Computed values

When the (10-17) surface of Mg5Se4S (R-3m) is calculated with r2SCAN+rVV10, the surface energy per unit area is 0.65 J/m².
When the (101) surface of scheelite-type SrMoO4 (I41/a) is calculated with r2SCAN meta-GGA, the surface energy per unit area is 0.65 J/m².
We ran r2SCAN+U on the Ni$_{2}$SiO$_{4}$(310) surface (Fd$\bar{3}$m, no. 227) and found that its surface energy per unit area is 1.91 J/m².
We ran r2SCAN+rVV10 on the SnCaSe$_{2}$(210) surface (P4/mmm, no. 123) and found that its surface energy per unit area is 0.55 J/m².
We ran r2SCAN+rVV10 on the CaNaCl$_{3}$(10$\bar{1}$7) surface (R$\bar{3}$, no. 148) (remark: perhaps lowered by a distortion) and found that its surface energy per unit area is 0.29 J/m².
When the (101) surface of TiCoSi (Pnma) is calculated with r2SCAN meta-GGA, the surface energy per unit area is 2.28 J/m².
When the In$_{4}$Nd$_{3}$Li$_{2}$(010) surface (Amm2, no. 38) is calculated with r2SCAN meta-GGA, the surface energy per unit area is 0.95 J/m².
When the BiAlCdTe(11$\bar{2}$0) surface (R3m, no. 160) is calculated with r2SCAN+rVV10, the surface energy per unit area is 0.45 J/m².
We ran r2SCAN meta-GGA on the GaHf$_{2}$N(10$\bar{1}$0) surface (P6$_{3}$/mmc, no. 194) and found that its surface energy per unit area is 1.67 J/m².
We ran r2SCAN meta-GGA on the (310) surface of GeIrO4 (Cmmm) and found that its surface energy per unit area is 1.61 J/m².
When the (10-11) surface of Co4InGe3 (R3) is calculated with r2SCAN meta-GGA, the surface energy per unit area is 1.14 J/m².
When the P$_{2}$Br$_{4}$(012) surface (P$\bar{1}$, no. 2) is calculated with r2SCAN+D4, the surface energy per unit area is 0.10 J/m².
We ran r2SCAN meta-GGA on the (332) surface of Zr2Ir (I4/mcm) and found that its surface energy per unit area is 1.94 J/m².
When the PdTiGe(20$\bar{2}$1) surface (P$\bar{6}$2m, no. 189) is calculated with r2SCAN meta-GGA (remark: perhaps lowered by a distortion), the surface energy per unit area is 1.62 J/m².
When the ZnCuAgGeTe$_{4}$(213) surface (I$\bar{4}$, no. 82) is calculated with r2SCAN+rVV10, the surface energy per unit area is 0.49 J/m².
When the CrBa$_{3}$N$_{3}$(11$\bar{2}$2) surface (P6$_{3}$/m, no. 176) (non-spin-polarized) is calculated with r2SCAN meta-GGA, the surface energy per unit area is 0.63 J/m².
When the BiAgCa(10$\bar{1}$1) surface (P6$_{3}$mc, no. 186) is calculated with r2SCAN meta-GGA, the surface energy per unit area is 0.70 J/m².
We ran r2SCAN meta-GGA on the CaGeN(22$\bar{1}$) surface (C2/m, no. 12) and found that its surface energy per unit area is 0.52 J/m².
We ran r2SCAN meta-GGA on the (101) surface of Sn5S6 (P-1) and found that its surface energy per unit area is 0.16 J/m².
We ran DFT (PBEsol) on the (10-11) surface of Ti3GeN2 (P63/mmc) and found that its surface energy per unit area is 1.86 J/m².
We ran r2SCAN meta-GGA on the NiCo(100) surface (Fd$\bar{3}$m, no. 227) and found that its surface energy per unit area is 2.55 J/m².
When the Cd$_{3}$Mg$_{2}$TeS$_{4}$(001) surface (I$\bar{4}$m2, no. 119) is calculated with r2SCAN meta-GGA, the surface energy per unit area is 0.50 J/m².
We ran r2SCAN meta-GGA on the TiCa$_{2}$O$_{4}$(211) surface (I4/mmm, no. 139) and found that its surface energy per unit area is 1.09 J/m².
We ran r2SCAN meta-GGA on the FeMn$_{5}$(131) surface (Cmmm, no. 65) and found that its surface energy per unit area is 1.86 J/m².